Task: estimate the HSE06 ΔSCF on r²SCAN+rVV10 geometries result for a Cl atom (bonded to O of the surface) of reacted Cl2 (split into Cl (on O) and Cl (on Hf)) on bare monoclinic-phase HfO2 (-111) substrate (surface coverage 0.76 nm⁻²) (remark: its lab check passed, but had no case like this; other products may be lower; less sure, as electrons probably drifted into a level that the hole pulls down).
Answer: chlorine 2p3/2 ionisation energy referred to the adsorbate-free surface's vacuum level after calibration against a single measured line 206.15 eV

Q: What does r²SCAN ΔSCF on r²SCAN+rVV10 geometries give for a Cl atom (bonded to Zr) of intact adsorbed ZrCl4 on bare Ir(111) slab (surface coverage 0.98 nm⁻²) (remark: its lab check passed, but had no case like this)?
A: The Cl 2p3/2 binding energy (referenced to the Fermi level, calibrated to one measured line) is 198.00 eV.

Task: estimate the PBEsol ΔSCF on r²SCAN+rVV10 geometries result for a Cl atom (bonded to Si of the surface) of reacted ClF3 (split into Cl (on Si) and 3 × F (on Si)) on H/Si(100)-(2×1) (1 ML, one H per dimer atom) (surface coverage 0.85 nm⁻²) (remark: other products may be lower).
Answer: chlorine 2p3/2 ionisation energy referred to the adsorbate-free surface's vacuum level after calibration against a single measured line 203.79 eV

Q: What does PBEsol ΔSCF on r²SCAN+rVV10 geometries give for a Cl atom (bonded to Al, and to In of the surface) of intact adsorbed AlCl3 on bare amorphous InGaZnO4 (coverage 0.86 per nm²) (remark: its lab check passed, but had no case like this; one small patch, and a learned potential made the glass)?
A: The chlorine 2p3/2 ionisation energy referred to the adsorbate-free surface's vacuum level after calibration against a single measured line is 204.72 eV.

Task: estimate the r²SCAN ΔSCF on r²SCAN+rVV10 geometries result for a Cl atom (bonded to 3 Ru of the surface) of reacted AlMeCl2 (split into CH3AlCl (on Ru) and Cl (on Ru)) on bare Ru(0001) (coverage 0.99 per nm²) (remark: its lab check passed, but had no case like this; other products may be lower).
Answer: Cl 2p3/2 binding energy (referenced to the Fermi level, calibrated to one measured line) 198.83 eV

Q: What does r²SCAN ΔSCF on r²SCAN+rVV10 geometries give for a Cl atom (bonded to Ge of the surface) of reacted SOCl2 (split into ClOS (on Si) and Cl (on Ge)) on H:Si0.5Ge0.5(100)-(2×1) with both atoms of every dimer singly H-terminated (surface coverage 0.82 nm⁻²) (remark: its lab check passed, but had no case like this; one random arrangement of the alloy; other products may be lower)?
A: The chlorine 2p3/2 ionisation energy referred to the adsorbate-free surface's vacuum level after calibration against a single measured line is 203.33 eV.

Task: estimate the HSE06 ΔSCF on r²SCAN+rVV10 geometries result for a Cl atom (bonded to Al; accepting 2 H bonds from O; one of 2 alike) of intact adsorbed AlMeCl2 on hydroxylated α-Al2O3(0001), with 15.3 bridging OH per nm² (coverage 0.73 per nm²) (remark: its lab check passed, but had no case like this).
Answer: chlorine 2p3/2 ionisation energy referred to the adsorbate-free surface's vacuum level after calibration against a single measured line 203.37 eV

Task: estimate the r²SCAN ΔSCF on r²SCAN+rVV10 geometries result for a Cl atom (in Cl4H5HfN3Ta; bonded to Ta; Cl-Ta 2.42 Å; one of 3 alike) of the adsorbed product of the step Hf-N-H* + TaCl5 → Hf-N-TaCl4* + HCl (earlier: HfCl4 binds at N-H and loses Cl as HCl, then NH3 replaces the grafted group's Cl with NH2, releasing HCl (three times)) on β-Si3N4 (0001) with surface densities of 6.0 nm⁻² for NH2 and 6.0 nm⁻² for NH (surface coverage 0.67 nm⁻²) (remark: its lab check passed, but had no case like this; the product may have lower forms).
Answer: chlorine 2p3/2 ionisation energy referred to the adsorbate-free surface's vacuum level after calibration against a single measured line 201.97 eV

Task: estimate the PBEsol ΔSCF on r²SCAN+rVV10 geometries result for a Cl atom (bonded to Zr, and to Si of the surface) of intact adsorbed ZrCl4 on bare NiSi(010), in the setting Pnma, whose b is the shortest axis (coverage 0.89 per nm²) (remark: its lab check passed, but had no case like this; the thin slab distorts; the surface is metastable, as it has a lower form; a bond of the surface opens).
Answer: Cl 2p3/2 binding energy (referenced to the Fermi level, calibrated to one measured line) 199.28 eV

Q: What does r²SCAN ΔSCF on r²SCAN+rVV10 geometries give for a Cl atom (in Cl5Si2; bonded to Si; Cl-Si 2.12 Å; one of 3 alike) of reacted Si2Cl6 (split into Cl5Si2 (on Cu) and Cl (on Cu)) on bare Cu(111) (coverage 1.14 per nm²) (remark: its lab check passed, but had no case like this; other products may be lower)?
A: The Cl 2p3/2 binding energy (referenced to the Fermi level, calibrated to one measured line) is 198.92 eV.

Task: estimate the HSE06 ΔSCF on r²SCAN+rVV10 geometries result for a Cl atom (in ClF; bonded to F, and to 2 O of the surface) of reacted ClF3 (split into ClF (on O) and 2 × F (on Zr)) on hydroxylated m-ZrO2(-111) slab with 4.5 bridge-bonded OH per nm² of surface (surface coverage 0.75 nm⁻²) (remark: its lab check passed, but had no case like this; other products may be lower; less sure, as electrons probably drifted into a level that the hole pulls down).
Answer: chlorine 2p3/2 ionisation energy referred to the adsorbate-free surface's vacuum level after calibration against a single measured line 208.46 eV

Task: estimate the PBEsol ΔSCF on r²SCAN+rVV10 geometries result for a Cl atom (in Cl4Ta; bonded to Ta, and to 2 Ru of the surface) of reacted TaCl5 (split into Cl4Ta (on Al and Ru) and Cl (on Al and Ru)) on bare RuAl(110) (coverage 1.00 per nm²) (remark: its lab check passed, but had no case like this; other products may be lower).
Answer: Cl 2p3/2 binding energy (referenced to the Fermi level, calibrated to one measured line) 198.83 eV